Simulation summary

formula  space group  case  method  remark  result
SnSc<sub>2</sub>K<sub>2</sub>S<sub>6</sub>  C2/m, #12  at 300 K  r2SCAN+rVV10  -  cubic anharmonic force as a percentage of the harmonic force at classical thermal displacements 20; Γ<sub>4ph</sub> as a percentage of Γ<sub>total</sub> for heat-carrying phonons 5; percentage of κ<sub>lat</sub> carried by phonon coherences 9
Ca<sub>3</sub>B<sub>2</sub>S<sub>6</sub>  C2/c, #15  -  HSE06  -  optical permittivity ε<sub>opt</sub> 4.47; refractive index 2.11; refractive index anisotropy (Δn) 0.203; R (below E<sub>g</sub>) 0.128; optical polarizability 29.2 Å³ per formula unit
AgYSrSe<sub>2</sub>S  Cmcm, #63  -  r2SCAN with spin–orbit coupling  -  relaxation-time-normalized electrical conductivity of the undoped crystal parallel to the a axis at 900 K 0.00012 ×10¹⁸ per Ω m s; undoped electrical conductivity over relaxation time along the b axis at 900 K 6.6e-05 ×10¹⁸ per Ω m s; c-axis electrical conductivity per relaxation time σ/τ of the undoped material at 900 K 3.8e-05 ×10¹⁸ per Ω m s
SnCu<sub>2</sub>Se<sub>2</sub>S  Cmc2<sub>1</sub>, #36  at 300 K  r2SCAN  -  cubic anharmonic force as a percentage of the harmonic force at classical thermal displacements 24; Γ<sub>4ph</sub> as a percentage of Γ<sub>total</sub> for heat-carrying phonons 17; percentage of κ<sub>lat</sub> carried by phonon coherences 2
Ga<sub>2</sub>NiMg  Cmcm, #63  -  r2SCAN  -  ω<sub>p</sub> 6.0 eV; square root of the mean-square Fermi velocity 0.80 ×10⁶ m/s; ω<sub>log</sub> 16 meV; root-mean-square phonon energy ħω_2 weighted by electron–phonon coupling 19 meV; λ⟨(ħω)²⟩ 120 meV²; energy below which phonons contribute 50% of the EPC constant λ 17 meV
In2AlN3  Cmc21  electrons  r2SCAN with spin–orbit coupling  -  Seebeck coefficient (1e+18 cm⁻³ doping, 900 K) -407 μV K⁻¹; Seebeck coefficient (1e+19 cm⁻³ doping, 900 K) -218 μV K⁻¹; Seebeck coefficient (1e+20 cm⁻³ doping, 900 K) -79 μV K⁻¹
BaPtRuO6  P312  at 600 K  r2SCAN  -  median speed of heat-carrying phonons along the highest-κ direction 2.0 km s⁻¹; median heat-carrier lifetime in the most thermally conductive direction 3.0 ps
half-Heusler NiZrGe  F-43m, #216  at 300 K  r2SCAN  -  median mean free path of heat-carrying phonons 46 nm; κ-weighted median phonon speed 3.1 km s⁻¹; median phonon lifetime (heat-carrying modes) 13 ps
Bi3AlO6  Cmc21  -  r2SCAN  has imaginary modes  optical permittivity ε<sub>opt</sub> 5.56; refractive index 2.36; refractive index anisotropy (Δn) 0.041; R (below E<sub>g</sub>) 0.164; optical polarizability 21.5 Å³ per formula unit; maximum polar-mode LO frequency ω<sub>LO</sub> 796 cm^-1
CaPt3O6  Cmmm  -  HSE06 with spin–orbit coupling  -  thermopower S (undoped, T = 600 K) 524 μV K⁻¹; thermopower S (undoped, T = 900 K) 358 μV K⁻¹
AuBa<sub>2</sub>N  R-3m, #166  electrons in the conduction band  r2SCAN with spin–orbit coupling  The undoped crystal's own electrons and holes change the coefficient by 10 μV/K or more up to 10¹⁸ per cm³ at 600 K and up to 10¹⁹ at 900 K, and the second set's often at heavier doping and lower temperature too. Those values hang on the gap, and on giving electrons and holes the same relaxation time. r2SCAN usually makes a gap too narrow. HSE06 gives these bands a gap of 0.93 eV  Seebeck coefficient (1e+18 cm⁻³ doping, 300 K) -429 μV K⁻¹; Seebeck coefficient (1e+19 cm⁻³ doping, 300 K) -237 μV K⁻¹; Seebeck coefficient (1e+20 cm⁻³ doping, 300 K) -86 μV K⁻¹; Seebeck coefficient (1e+21 cm⁻³ doping, 300 K) -29 μV K⁻¹
Sr5NbN5  Pbcm  -  r2SCAN  -  average second-order on-site IFC of Sr atoms 107 N/m; average second-order on-site IFC of Nb atoms 551 N/m; average second-order on-site IFC of N atoms 152 N/m